Relaxed structures from a DFT study of an O vacancy near the interface of amorphous SiO2 on β-Ga2O3(-201)

They can include metastable forms and reference structures, such as a clean host or a free molecule. Learned potentials proposed many of the starting structures, and made any amorphous part.

A periodic cell (Ga60O155Si33, charge +2), relaxed in r2SCAN:
248
Lattice="10.5862 0 0 0.3246 10.5813 0 0 0 27.0751" pbc="T T T"
Ga 8.011 0.586 0.347
Ga 4.127 6.813 0.258
Ga 10.297 2.89 0.727
O 3.608 5.12 0.809
O 9.794 1.113 0.878
O 5.863 7.158 0.854
O 8.089 9.379 0.892
Ga 1.869 4.77 0.961
O 9.235 6.546 1.094
O 2.08 0.343 1.26
O 1.423 3.038 1.277
Ga 6.409 8.822 1.292
O 10.826 8.892 1.262
O 6.932 1.602 1.391
O 6.291 4.426 1.419
O 3.068 7.989 1.375
O 4.107 2.315 1.485
O 9.022 3.874 1.522
O 5.148 10.058 1.562
Ga 4.572 4.017 2.18
Ga 0.168 0.109 2.269
Ga 5.331 1.175 2.344
Ga 7.425 3.185 2.277
Ga 6.519 6.067 2.257
Ga 1.437 7.725 2.307
Ga 9.021 8.47 2.303
Ga 2.498 2.008 2.453
O 1.482 5.906 2.483
Ga 3.595 9.53 2.501
Ga 9.559 5.42 2.618
O 7.208 7.993 2.958
O 4.983 5.651 3.281
O 9.569 10.033 3.278
O 0.812 1.462 3.395
O 2.986 3.659 3.407
O 7.849 5.309 3.43
O 10.003 7.251 3.397
O 1.77 9.26 3.356
O 3.519 0.68 3.498
O 5.769 2.863 3.452
O 6.402 0.111 3.629
O 8.53 2.243 3.62
O 10.595 4.299 3.713
O 4.616 8.416 3.749
Ga 1.745 4.767 4.106
Ga 8.064 0.583 4.195
Ga 10.206 2.599 4.243
Ga 6.247 9.084 4.267
Ga 4.706 6.773 4.62
Ga 3.38 0.918 5.342
Ga 5.546 3.067 5.27
Ga 7.675 5.219 5.282
Ga 9.869 7.323 5.277
Ga 1.509 9.409 5.254
O 1.045 7.673 5.657
O 9.364 5.644 5.84
O 6.349 6.449 5.794
O 3.186 9.816 5.849
O 5.067 1.394 5.874
O 7.237 3.549 5.855
O 0.006 0.022 6
O 1.642 4.956 5.955
O 8.648 8.513 5.951
O 7.863 0.717 6.053
O 2.199 2.134 6.054
O 10.047 2.798 6.082
O 4.396 4.271 6.071
O 3.746 6.995 6.124
O 5.974 9.167 6.088
Ga 1.996 6.652 7.046
Ga 0.651 1.551 7.109
Ga 8.249 2.451 7.095
Ga 2.834 3.65 7.087
Ga 10.426 4.532 7.073
Ga 7.127 7.969 7.123
Ga 9.337 10.049 7.057
Ga 6.044 0.366 7.154
Ga 4.158 8.809 7.159
Ga 4.912 5.751 7.254
O 0.445 6.083 8.03
O 9.461 1.214 8.095
O 1.067 3.338 8.113
O 3.171 5.386 8.118
O 5.391 7.516 8.076
O 2.593 8.182 8.066
O 7.572 9.675 8.08
O 4.804 10.347 8.12
O 6.73 1.873 8.169
O 8.9 3.949 8.15
O 8.177 6.777 8.186
O 10.38 8.902 8.167
O 1.67 0.463 8.298
O 3.88 2.594 8.341
O 6.071 4.689 8.286
Ga 9.859 7.263 8.808
Ga 7.732 5.135 8.927
Ga 1.449 9.379 8.864
Ga 3.328 0.942 8.993
Ga 5.543 3.044 8.988
Ga 9.309 1.337 9.965
Ga 0.91 3.427 10.025
Ga 3.061 5.515 10.008
Ga 5.224 7.657 9.989
Ga 7.395 9.81 9.979
O 6.968 8.059 10.337
O 9.139 10.215 10.342
O 4.784 5.932 10.413
O 0.401 1.758 10.538
O 2.598 3.849 10.589
O 9.759 7.293 10.647
O 4.123 8.916 10.645
O 1.952 6.773 10.726
O 1.264 9.416 10.68
O 5.936 0.37 10.804
O 3.113 1.142 10.793
O 5.581 3.235 10.824
O 7.621 5.194 10.774
O 10.304 4.57 10.898
O 8.279 2.276 11.275
Ga 7.929 7.037 11.606
Ga 10.176 9.175 11.604
Ga 0.432 6.174 11.693
Ga 2.639 8.365 11.735
Ga 5.691 4.915 11.814
Ga 1.446 0.709 11.912
Ga 6.396 1.835 11.985
Ga 3.502 2.803 12.037
Ga 8.729 4.12 11.991
Ga 4.621 10.455 11.959
O 8.579 8.669 12.413
O 10.332 0.175 12.618
O 6.311 6.493 12.581
O 2.894 9.998 12.675
O 4.727 1.587 12.785
O 4.146 4.431 12.828
O 0.653 7.87 12.806
O 1.885 2.305 12.928
O 8.947 5.96 12.926
Ga 9.092 1.399 13.029
O 1.389 5.147 12.98
O 3.618 7.271 12.957
O 5.664 9.365 13.147
O 6.951 3.701 13.156
O 7.433 0.738 13.351
O 9.66 3.106 13.354
Ga 3.046 5.7 13.621
Ga 7.435 9.506 13.551
Ga 5.337 7.637 13.708
Ga 0.817 3.548 13.754
Si 8.402 6.581 14.42
O 7.353 7.84 14.501
Si 0.543 7.903 14.451
Si 6.971 3.876 14.826
O 0.868 9.397 14.927
O 1.647 6.854 15.014
O 9.758 7.252 15.029
O 7.792 5.257 15.149
O 4.789 7.258 15.388
O 7.645 2.556 15.5
O 5.483 3.998 15.479
O 0.718 4.212 15.452
O 9.272 0.437 15.567
O 3.128 5.173 15.64
Si 1.492 5.514 15.957
Si 0.494 10.464 16.085
O 1.155 1.163 16.286
Si 8.113 1.284 16.384
O 3.226 2.807 16.391
Si 4.17 4.109 16.401
Si 4.843 8.051 16.758
O 3.9 9.394 16.835
O 6.881 0.353 16.881
O 6.378 8.495 17.119
Si 2.127 2.026 17.29
O 0.95 5.988 17.368
O 0.503 9.575 17.423
O 8.936 1.74 17.686
O 4.472 4.588 17.922
O 4.25 7.155 17.991
Si 6.76 9.796 17.994
O 3.047 1.089 18.203
O 8.151 4.164 18.17
O 1.317 2.986 18.321
Si 3.82 10.139 18.288
O 9.148 6.47 18.696
Si 4.88 5.918 18.803
O 6.484 6.122 18.773
Si 10.767 6.31 18.763
O 5.376 10.144 18.82
Si 8.491 2.745 18.855
Si 1 9.242 18.933
O 8.002 9.523 19.01
Si 7.919 5.486 19.082
O 2.587 9.487 19.141
O 0.763 7.695 19.303
O 7.115 2.22 19.543
Si 0.652 3.476 19.729
O 0.546 5.089 19.738
O 10.552 10.131 19.828
O 9.752 2.837 19.859
O 4.344 5.908 20.333
Si 9.009 9.807 20.259
O 7.919 5.008 20.63
Si 6.967 1.588 21.037
O 8.091 0.447 21.114
O 1.463 3.104 21.059
O 5.49 0.967 21.256
O 9.136 8.572 21.312
O 3.33 10.348 21.747
Si 4.444 5.616 21.942
Si 7.339 4.375 22.006
O 7.387 2.758 22.072
Si 4.173 0.864 22.183
O 5.775 4.73 22.179
O 3.562 2.336 22.287
Si 2.366 3.394 22.363
O 3.072 4.85 22.372
O 0.928 8.836 22.557
Si 9.867 8.695 22.756
Si 2.211 9.816 22.848
O 4.631 6.908 22.922
O 8.305 4.965 23.159
O 1.247 0.602 23.409
O 9.334 10.056 23.491
O 9.362 7.403 23.609
O 4.654 0.486 23.683
O 1.464 3.158 23.729
O 3.129 9.199 24.032
Si 8.338 6.243 24.137
Si 0.963 1.788 24.434
O 6.81 6.65 24.392
Si 5.284 7.187 24.406
Si 4.459 9.912 24.662
O 9.967 1.646 24.801
O 5.563 8.76 24.766
Si 9.034 0.287 24.875
O 7.703 0.743 25.646
O 8.905 5.766 25.585
O 4.29 6.642 25.554
O 1.696 1.543 25.892
O 9.934 9.72 25.922
O 4.122 10.553 26.127
O 0.395 7.272 26.341
O 1.85 9.473 26.323
Si 2.312 0.261 26.688
Si 9.932 6.087 26.743
Si 0.439 8.845 26.654
O 0.326 4.783 26.972

A periodic cell (Ga60O155Si33, charge +2), relaxed in HSE06:
248
Lattice="10.5862 0 0 0.3246 10.5813 0 0 0 27.0751" pbc="T T T"
Ga 8.009 0.592 0.336
Ga 4.135 6.816 0.254
Ga 10.288 2.908 0.741
O 3.599 5.135 0.811
O 9.783 1.134 0.877
O 5.861 7.169 0.87
O 8.085 9.393 0.901
Ga 1.863 4.782 0.97
O 9.232 6.557 1.095
O 2.072 0.348 1.25
O 1.419 3.047 1.26
Ga 6.411 8.829 1.306
O 10.828 8.9 1.265
O 6.928 1.606 1.383
O 6.278 4.431 1.425
O 3.079 8.002 1.369
O 4.103 2.322 1.49
O 9.009 3.888 1.527
O 5.151 10.064 1.577
Ga 4.561 4.024 2.179
Ga 0.158 0.126 2.257
Ga 5.328 1.185 2.336
Ga 7.414 3.187 2.265
Ga 6.502 6.067 2.262
Ga 1.452 7.741 2.289
Ga 9.015 8.487 2.316
Ga 2.49 2.017 2.443
O 1.487 5.93 2.486
Ga 3.595 9.54 2.506
Ga 9.537 5.439 2.62
O 7.203 8.02 2.966
O 4.972 5.662 3.285
O 9.566 10.052 3.272
O 0.797 1.482 3.376
O 5.761 2.87 3.45
O 2.967 3.675 3.387
O 7.834 5.332 3.431
O 9.979 7.258 3.402
O 1.772 9.262 3.355
O 3.5 0.689 3.497
O 6.398 0.13 3.632
O 8.523 2.256 3.616
O 10.59 4.315 3.696
O 4.617 8.425 3.755
Ga 1.736 4.783 4.097
Ga 8.061 0.599 4.189
Ga 10.197 2.618 4.232
Ga 6.239 9.107 4.266
Ga 4.718 6.786 4.626
Ga 3.377 0.918 5.341
Ga 5.545 3.065 5.269
Ga 7.668 5.223 5.281
Ga 9.864 7.322 5.278
Ga 1.511 9.405 5.252
O 1.038 7.675 5.654
O 7.233 3.552 5.847
O 9.357 5.644 5.832
O 6.343 6.449 5.795
O 3.186 9.816 5.846
O 5.063 1.393 5.869
O 1.643 4.959 5.944
O 0.013 0.016 6.006
O 7.871 0.719 6.047
O 8.653 8.511 5.966
O 2.203 2.131 6.062
O 10.05 2.8 6.072
O 4.397 4.264 6.078
O 3.747 6.992 6.123
O 5.978 9.168 6.087
Ga 1.993 6.652 7.038
Ga 0.649 1.551 7.102
Ga 8.246 2.453 7.088
Ga 2.831 3.651 7.084
Ga 10.421 4.534 7.067
Ga 7.126 7.978 7.126
Ga 9.338 10.051 7.051
Ga 6.037 0.368 7.155
Ga 4.153 8.812 7.161
Ga 4.905 5.752 7.251
O 0.436 6.09 8.013
O 9.457 1.221 8.089
O 1.061 3.344 8.108
O 8.891 3.956 8.133
O 3.167 5.389 8.115
O 5.387 7.52 8.073
O 2.583 8.188 8.053
O 7.565 9.683 8.079
O 4.793 10.354 8.111
O 6.72 1.881 8.151
O 8.174 6.781 8.185
O 10.374 8.908 8.172
O 1.662 0.466 8.299
O 3.877 2.599 8.344
O 6.067 4.696 8.285
Ga 9.856 7.265 8.803
Ga 7.729 5.138 8.919
Ga 1.444 9.381 8.859
Ga 3.319 0.948 8.987
Ga 5.541 3.049 8.98
Ga 9.318 1.328 9.958
Ga 0.911 3.424 10.02
Ga 3.066 5.508 10.005
Ga 5.231 7.65 9.986
Ga 7.402 9.803 9.979
O 6.971 8.053 10.33
O 9.142 10.212 10.339
O 4.784 5.928 10.408
O 0.403 1.758 10.532
O 2.597 3.846 10.584
O 9.766 7.283 10.64
O 1.964 6.763 10.736
O 4.133 8.903 10.651
O 1.266 9.398 10.675
O 5.945 0.359 10.807
O 3.111 1.137 10.786
O 5.601 3.234 10.814
O 7.63 5.192 10.765
O 10.312 4.567 10.899
O 8.287 2.271 11.267
Ga 7.928 7.031 11.602
Ga 10.181 9.168 11.602
Ga 0.438 6.172 11.687
Ga 2.649 8.359 11.732
Ga 5.689 4.909 11.809
Ga 1.449 0.707 11.91
Ga 6.394 1.83 11.976
Ga 3.494 2.797 12.036
Ga 8.731 4.121 11.981
Ga 4.622 10.45 11.955
O 8.576 8.666 12.395
O 10.331 0.177 12.602
O 6.306 6.49 12.571
O 2.895 9.995 12.661
O 4.725 1.584 12.766
O 4.141 4.426 12.811
O 0.643 7.864 12.809
O 1.88 2.305 12.921
O 8.936 5.955 12.92
Ga 9.088 1.403 12.996
O 1.387 5.145 12.981
O 3.616 7.266 12.969
O 5.663 9.359 13.143
O 6.949 3.692 13.154
O 7.44 0.731 13.336
O 9.66 3.103 13.337
Ga 7.434 9.502 13.532
Ga 3.044 5.691 13.612
Ga 0.81 3.547 13.747
Ga 5.338 7.634 13.708
Si 8.395 6.572 14.41
O 7.357 7.836 14.483
Si 0.531 7.894 14.452
Si 6.967 3.867 14.821
O 0.844 9.389 14.932
O 1.636 6.85 15.015
O 9.749 7.237 15.022
O 7.783 5.25 15.138
O 0.728 4.206 15.443
O 4.807 7.266 15.395
O 7.637 2.55 15.5
O 5.479 3.991 15.473
O 9.274 0.441 15.593
O 3.128 5.172 15.63
Si 1.491 5.508 15.95
Si 0.493 10.46 16.093
O 1.164 1.15 16.293
Si 8.113 1.29 16.396
O 3.225 2.818 16.405
Si 4.172 4.115 16.4
Si 4.863 8.053 16.765
O 3.915 9.388 16.84
O 6.886 0.359 16.901
O 6.394 8.502 17.123
Si 2.136 2.016 17.294
O 0.948 5.971 17.361
O 0.51 9.571 17.426
O 8.927 1.758 17.694
O 4.49 4.601 17.912
O 4.277 7.161 18.001
Si 6.765 9.799 18.004
O 3.067 1.082 18.193
O 8.141 4.167 18.192
O 1.325 2.961 18.333
Si 3.828 10.133 18.288
O 9.163 6.457 18.716
Si 4.896 5.92 18.808
O 6.497 6.126 18.8
Si 0.195 6.299 18.761
O 5.379 10.136 18.826
Si 8.489 2.751 18.871
Si 1.006 9.233 18.931
O 7.999 9.525 19.027
Si 7.928 5.486 19.105
O 2.589 9.492 19.138
O 0.783 7.684 19.289
O 7.123 2.219 19.568
Si 0.66 3.47 19.73
O 0.571 5.08 19.73
O 10.554 10.111 19.826
O 9.758 2.843 19.861
O 4.352 5.896 20.334
Si 9.013 9.802 20.267
O 7.931 5.002 20.649
O 8.11 0.446 21.124
Si 6.981 1.581 21.057
O 1.461 3.105 21.065
O 5.513 0.947 21.282
O 9.14 8.57 21.32
O 3.349 10.331 21.751
Si 4.453 5.606 21.94
Si 7.346 4.367 22.019
O 7.392 2.752 22.09
Si 4.18 0.856 22.185
O 5.784 4.725 22.18
O 3.569 2.326 22.253
Si 2.377 3.386 22.357
O 3.085 4.839 22.37
O 0.936 8.83 22.555
Si 9.879 8.685 22.757
Si 2.219 9.809 22.843
O 4.638 6.897 22.919
O 8.306 4.956 23.175
O 1.256 0.6 23.385
O 9.346 10.036 23.502
O 9.379 7.388 23.602
O 4.633 0.503 23.699
O 1.486 3.146 23.726
O 3.125 9.198 24.035
Si 8.346 6.242 24.137
Si 0.976 1.776 24.419
O 6.824 6.667 24.38
Si 5.296 7.19 24.395
O 5.564 8.766 24.736
Si 4.454 9.91 24.66
O 9.983 1.637 24.782
Si 9.043 0.289 24.87
O 7.715 0.757 25.635
O 8.902 5.774 25.59
O 4.317 6.651 25.554
O 1.709 1.525 25.871
O 9.93 9.738 25.939
O 4.121 10.53 26.134
O 0.381 7.284 26.342
O 1.843 9.469 26.322
Si 2.311 0.251 26.683
Si 9.925 6.098 26.749
Si 0.431 8.852 26.659
O 0.318 4.8 26.985

A periodic cell (Ga60O155Si33, charge +2), relaxed in HSE06:
248
Lattice="10.5862 0 0 0.3246 10.5813 0 0 0 27.0751" pbc="T T T"
Ga 8.023 0.574 0.325
Ga 4.17 6.78 0.283
Ga 10.323 2.9 0.657
O 9.798 1.127 0.827
Ga 1.834 4.763 0.837
O 3.594 5.117 0.849
O 5.896 7.129 0.882
O 8.093 9.377 0.893
O 9.124 6.501 1.098
O 2.07 0.316 1.216
O 1.475 3.013 1.154
O 10.804 8.896 1.243
Ga 6.424 8.8 1.29
O 6.988 1.599 1.405
O 4.178 2.308 1.441
O 6.376 4.415 1.42
O 3.103 7.943 1.416
O 5.168 10.033 1.586
O 9.174 3.833 1.681
Ga 4.636 4.014 2.148
O 1.087 5.937 2.05
Ga 0.152 0.119 2.221
Ga 1.422 7.701 2.235
Ga 5.372 1.171 2.322
Ga 2.533 1.98 2.323
Ga 7.497 3.188 2.29
Ga 6.657 6.046 2.259
Ga 9.03 8.454 2.302
Ga 3.606 9.493 2.515
Ga 9.81 5.437 2.636
O 7.227 8.002 2.971
O 0.804 1.475 3.33
O 5.096 5.621 3.29
O 1.779 9.216 3.34
O 9.566 10.049 3.25
O 5.796 2.863 3.448
O 3.06 3.586 3.355
O 7.995 5.324 3.438
O 10.032 7.292 3.428
O 3.501 0.674 3.453
O 6.391 0.113 3.65
O 8.499 2.238 3.676
O 0.228 4.262 3.846
O 4.617 8.395 3.778
Ga 8.061 0.56 4.194
Ga 10.178 2.596 4.2
Ga 6.243 9.075 4.258
Ga 1.912 4.086 4.589
Ga 4.722 6.737 4.609
Ga 1.527 9.411 5.228
Ga 3.374 0.975 5.277
Ga 5.555 3.092 5.26
Ga 7.719 5.231 5.261
Ga 9.905 7.32 5.292
O 1.06 7.7 5.719
O 6.374 6.446 5.802
O 3.184 9.891 5.846
O 5.042 1.429 5.878
O 2.195 2.324 5.887
O 7.236 3.578 5.867
O 9.392 5.655 5.881
O 0.032 0.035 5.999
O 8.68 8.512 5.975
O 7.869 0.714 6.055
O 10.052 2.798 6.083
O 4.378 4.28 6.086
O 3.769 6.998 6.127
O 5.989 9.176 6.085
O 1.663 4.935 6.163
Ga 6.054 0.379 7.133
Ga 0.623 1.577 7.102
Ga 8.258 2.468 7.082
Ga 10.438 4.56 7.125
Ga 2.019 6.692 7.093
Ga 7.15 7.981 7.124
Ga 4.183 8.837 7.126
Ga 9.35 10.054 7.052
Ga 2.861 3.701 7.264
Ga 4.945 5.777 7.252
O 9.465 1.225 8.098
O 6.738 1.887 8.149
O 0.468 6.109 8.086
O 5.413 7.534 8.075
O 2.625 8.233 8.062
O 7.579 9.688 8.08
O 4.823 10.358 8.113
O 1.082 3.31 8.158
O 8.911 3.958 8.161
O 3.225 5.427 8.185
O 8.195 6.798 8.209
O 10.395 8.934 8.187
O 1.7 0.506 8.252
O 6.086 4.705 8.299
O 3.91 2.587 8.369
Ga 9.873 7.295 8.827
Ga 7.749 5.155 8.931
Ga 1.466 9.424 8.851
Ga 3.354 0.929 9.005
Ga 5.583 3.055 8.996
Ga 9.323 1.336 9.966
Ga 5.248 7.668 9.982
Ga 7.408 9.817 9.974
Ga 0.927 3.42 10.07
Ga 3.1 5.528 10.07
O 6.984 8.071 10.35
O 4.82 5.951 10.445
O 9.146 10.223 10.353
O 0.412 1.75 10.546
O 2.622 3.851 10.598
O 9.781 7.304 10.663
O 4.148 8.917 10.657
O 1.283 9.424 10.67
O 5.951 0.374 10.804
O 3.12 1.136 10.793
O 5.621 3.245 10.826
O 7.65 5.206 10.779
O 1.978 6.78 10.761
O 10.331 4.575 10.923
O 8.299 2.282 11.275
Ga 7.943 7.046 11.618
Ga 10.193 9.178 11.607
Ga 0.448 6.186 11.711
Ga 2.664 8.37 11.741
Ga 5.717 4.918 11.835
Ga 1.459 0.706 11.92
Ga 6.408 1.835 11.981
Ga 8.743 4.132 11.997
Ga 4.636 10.455 11.964
Ga 3.51 2.808 12.057
O 8.595 8.674 12.419
O 10.343 0.179 12.616
O 6.337 6.495 12.602
O 2.909 10 12.673
O 4.738 1.591 12.773
O 4.155 4.44 12.823
O 0.658 7.875 12.819
O 1.89 2.312 12.924
O 8.955 5.963 12.935
Ga 9.101 1.407 13.007
O 1.407 5.151 12.992
O 3.633 7.275 12.974
O 6.958 3.707 13.161
O 5.678 9.368 13.152
O 7.448 0.74 13.338
O 9.672 3.107 13.346
Ga 7.448 9.511 13.548
Ga 3.06 5.706 13.636
Ga 5.353 7.644 13.717
Ga 0.822 3.554 13.755
Si 8.402 6.582 14.422
Si 0.54 7.901 14.462
O 7.37 7.851 14.505
Si 6.97 3.877 14.83
O 0.852 9.396 14.937
O 1.645 6.856 15.025
O 9.761 7.242 15.034
O 7.787 5.259 15.148
O 0.728 4.21 15.45
O 4.807 7.257 15.395
O 7.636 2.554 15.498
O 5.48 3.995 15.478
O 9.269 0.443 15.583
O 3.129 5.172 15.64
Si 1.491 5.512 15.958
Si 0.487 10.466 16.092
O 1.156 1.158 16.286
Si 8.104 1.286 16.388
O 3.223 2.815 16.406
Si 4.172 4.111 16.406
Si 4.854 8.046 16.764
O 3.905 9.381 16.832
O 6.877 0.352 16.882
O 6.384 8.495 17.122
Si 2.127 2.018 17.292
O 0.942 5.973 17.366
O 0.496 9.579 17.425
O 8.913 1.752 17.689
O 4.487 4.594 17.918
O 4.262 7.154 17.997
Si 6.756 9.797 17.994
O 3.051 1.076 18.19
O 8.1 4.156 18.185
O 1.311 2.961 18.327
Si 3.817 10.128 18.28
O 9.148 6.437 18.714
Si 4.881 5.917 18.812
O 6.48 6.131 18.812
Si 10.767 6.293 18.764
O 5.369 10.137 18.813
Si 8.462 2.742 18.864
Si 0.994 9.231 18.928
O 7.994 9.528 19.012
Si 7.907 5.475 19.106
O 2.579 9.481 19.128
O 0.761 7.682 19.285
O 7.102 2.195 19.558
Si 0.638 3.463 19.724
O 0.562 5.075 19.732
O 9.734 2.846 19.848
O 10.546 10.108 19.828
O 4.322 5.889 20.33
Si 9.004 9.792 20.259
O 7.911 4.981 20.645
Si 6.961 1.556 21.049
O 8.101 0.433 21.119
O 1.426 3.079 21.057
O 5.501 0.903 21.272
O 9.123 8.545 21.295
O 3.342 10.284 21.73
Si 4.42 5.585 21.935
Si 7.319 4.346 22.014
O 7.354 2.731 22.081
Si 4.161 0.821 22.164
O 3.548 2.292 22.204
O 5.759 4.717 22.17
Si 2.357 3.349 22.34
O 3.059 4.802 22.355
O 0.917 8.785 22.533
Si 9.858 8.645 22.737
Si 2.193 9.776 22.811
O 4.57 6.87 22.922
O 8.285 4.919 23.171
O 1.208 0.575 23.305
O 9.318 9.994 23.479
O 9.357 7.347 23.577
O 4.597 0.494 23.689
O 1.482 3.102 23.716
O 3.086 9.195 24.027
Si 8.31 6.218 24.12
O 6.784 6.647 24.311
Si 0.948 1.724 24.375
Si 5.261 7.166 24.381
Si 4.431 9.888 24.639
O 9.955 1.605 24.74
O 5.539 8.745 24.693
Si 9.025 0.25 24.845
O 7.704 0.71 25.625
O 8.803 5.777 25.596
O 4.317 6.636 25.574
O 1.68 1.421 25.815
O 9.948 9.708 25.899
O 4.114 10.476 26.127
O 1.849 9.362 26.336
O 0.314 7.22 26.353
Si 0.406 8.791 26.641
Si 2.291 0.171 26.651
O 0.221 4.686 26.849
Si 9.842 6.039 26.761
